Computed values

Li2 Nb1 O6 Ta1 (space group R3, rhombohedral)
functional: LAK
LiTaO3–LiNbO3 mixing energy (R3c endmembers as reference): 2.407 meV/atom